At the rVV10 level, SnTe2 (I4/mmm) shows a unit-cell edge length a of 4.457 angstrom, a c lattice constant of 20.15 angstrom, a crystallographic density Dx of 6.205 g/cm³ and a mean nearest-neighbour distance of 3.084 angstrom. At the r²SCAN level, MgO4Ru (Pnc2) (ε_biax = -0.8% in the (001) plane) shows a unit-cell edge length a of 4.989 angstrom, a length of lattice vector b of 4.459 angstrom, a c lattice constant of 5.666 angstrom, a crystallographic density Dx of 4.989 g/cm³, a mean nearest-neighbour distance of 1.867 angstrom and a shortest Mg–neighbor distance in the first coordination shell of 2.040 angstrom. At the r²SCAN level, Ti3MnFe2 (P4/mmm) (at 2 GPa) shows a unit-cell edge length a of 2.938 angstrom, a c lattice constant of 8.873 angstrom, a crystallographic density Dx of 6.725 g/cm³, a mean nearest-neighbour distance of 2.546 angstrom, a shortest Mn–neighbor distance in the first coordination shell of 2.562 angstrom and a maximum first-shell Mn–neighbour separation r_max of 2.562 angstrom. At the r²SCAN level, CdBe4S2Se3 (Imm2) (-3% uniaxial strain along [010]) shows a unit-cell edge length a of 3.659 angstrom, a length of lattice vector b of 3.547 angstrom, a c lattice constant of 27.20 angstrom, a crystallographic density Dx of 4.229 g/cm³, a mean nearest-neighbour distance of 2.214 angstrom and a shortest Cd–neighbor distance in the first coordination shell of 2.597 angstrom.